Simulation summary

[PBEsol+SOC] (1 1 0) VPdAu surface (No. 107), 3.9 Å thick film: density of states within about 0.2 eV of the Fermi level = 1.090 states/eV per atom, largest orbital moment on one atom, in size = 0.007 μB
[SOGGA] Co3PdNi2 (P3m1), (11-20) surface, 3.8 Å film: density of states within about 0.2 eV of the Fermi level = 1.439 states/eV per atom, spin polarisation near the Fermi level = -72.35 %, largest spin moment on one atom = 2.015 μB
[DFT-r2SCAN] Ru5Pt (P-6m2): density of states within about 0.2 eV of the Fermi level = 0.891 states/eV per atom
[DFT-PBEsol] (1 0 0) Hf4NbC5 surface (No. 87), 7.2 Å thick film: density of states within about 0.2 eV of the Fermi level = 0.283 states/eV per atom
[r2SCAN+SOC] (1 0 0) Pt7Ag4 surface (No. 12), 8.9 Å thick film: density of states within about 0.2 eV of the Fermi level = 0.877 states/eV per atom
[r2SCAN+rVV10] rhombohedral Ni3Se2 (R32), (10-10) surface, 6.9 Å film: density of states within about 0.2 eV of the Fermi level = 0.743 states/eV per atom
[vdW-DF3-opt2] (1 0 0) beta-MoB surface, 9.4 Å thick film: density of states within about 0.2 eV of the Fermi level = 0.584 states/eV per atom
[DFT (LDA)] (1 1 0) Mn2NiAl3 surface (No. 123), 7.8 Å thick film: density of states within about 0.2 eV of the Fermi level = 0.702 states/eV per atom, spin polarisation near the Fermi level = -25.99 %, largest spin moment on one atom = 3.126 μB
[BEEF-vdW] (1 1 0) Sc2IrAl surface (No. 123), 11.6 Å thick film: density of states within about 0.2 eV of the Fermi level = 0.582 states/eV per atom
[MVS] LiRaAgAs2 (No. 119): density of states within about 0.2 eV of the Fermi level = 0.042 states/eV per atom
[DFT-r2SCAN] (0 0 1) Zr2CuSi4 surface (No. 63), 9.2 Å thick film: density of states within about 0.2 eV of the Fermi level = 0.432 states/eV per atom
[DFT-PBEsol] (1 0 0) NiCu2Al surface (No. 119), 9.1 Å thick film: density of states within about 0.2 eV of the Fermi level = 0.467 states/eV per atom
[DFT-r2SCAN] (10-11) Au4In2Sb surface (No. 166), 12.5 Å thick film: density of states within about 0.2 eV of the Fermi level = 0.378 states/eV per atom
[DFT-r2SCAN] (1 1 0) Pd8ZnIn2 surface (No. 12), 11.7 Å thick film: density of states within about 0.2 eV of the Fermi level = 0.394 states/eV per atom
[DFT-r2SCAN] (1 1 0) Ti3VCo4 surface (No. 123), 8.3 Å thick film (remark: doubtful): density of states within about 0.2 eV of the Fermi level = 0.619 states/eV per atom, spin polarisation near the Fermi level = 18.20 %, largest spin moment on one atom = 1.718 μB
[DFT-PBEsol] Nb4Au (No. 12): density of states within about 0.2 eV of the Fermi level = 0.903 states/eV per atom, shear modulus (Hill average) = 58.80 GPa, Young's modulus (Hill average) = 159.7 GPa, Poisson's ratio (Hill average) = 0.358, longitudinal speed of sound in a polycrystal = 4.931 km/s, transverse speed of sound in a polycrystal = 2.321 km/s
[DFT-r2SCAN] NiAu4Zn3 (P4/mmm): density of states within about 0.2 eV of the Fermi level = 0.359 states/eV per atom
[DFT-PBEsol] (11-20) La2Pt3NiIn2 surface (No. 156), 4.6 Å thick film: density of states within about 0.2 eV of the Fermi level = 0.494 states/eV per atom
[DFT-HSE06] (1 0 0) HfRuNiSi2 surface (No. 119), 7.6 Å thick film: density of states within about 0.2 eV of the Fermi level = 0.377 states/eV per atom
[DFT-r2SCAN] (1 0 0) Mg2IrSi2 surface (No. 127), 12.4 Å thick film: density of states within about 0.2 eV of the Fermi level = 0.399 states/eV per atom
[GAM] PdIn, (001) film, about 10 Å thick: density of states within about 0.2 eV of the Fermi level = 0.345 states/eV per atom
[DFT-HSE06] (1 0 0) SrScAs surface (No. 139), 6.6 Å thick film: density of states within about 0.2 eV of the Fermi level = 0.626 states/eV per atom
[DFT-PBEsol] (1 0 0) Pd2Al surface (No. 62), 5.4 Å thick film: density of states within about 0.2 eV of the Fermi level = 0.495 states/eV per atom
[DFT-HSE06] Ca2Ga3Al (Cm), (010) surface, 9.0 Å film: density of states within about 0.2 eV of the Fermi level = 0.403 states/eV per atom
[HSE12s] BaBi3 (Pm-3m), (311) surface, 4.6 Å film: density of states within about 0.2 eV of the Fermi level = 0.469 states/eV per atom
[DFT-PBEsol] RuIr3 (No. 221): density of states within about 0.2 eV of the Fermi level = 0.933 states/eV per atom, mean Fermi velocity = 6.715 10⁵ m/s
[DFT-HSE06] Fe3Al2 (Fdd2): density of states within about 0.2 eV of the Fermi level = 0.264 states/eV per atom, spin polarisation near the Fermi level = -61.46 %, largest spin moment on one atom = 2.809 μB
[r2SCAN+SOC] (1 1 0) YScRhPt surface (No. 99), 7.0 Å thick film (remark: doubtful): density of states within about 0.2 eV of the Fermi level = 0.641 states/eV per atom
[SCAN+rVV10] (0 0 1) CaRhSn2 surface (No. 63), 3.7 Å thick film: density of states within about 0.2 eV of the Fermi level = 0.995 states/eV per atom
[DFT-r2SCAN] (0 1 0) ordered Zr0.5Ti0.5MoC2 surface (No. 12), 4.6 Å thick film: density of states within about 0.2 eV of the Fermi level = 0.411 states/eV per atom
[rVV10] Hf3Se2 (No. 139), two-dimensional crystal, 2 layers thick: density of states within about 0.2 eV of the Fermi level = 0.319 states/eV per atom
[SOGGA] Ni8Cu (No. 139): density of states within about 0.2 eV of the Fermi level = 1.753 states/eV per atom, spin polarisation near the Fermi level = -79.30 %, largest spin moment on one atom = 0.580 μB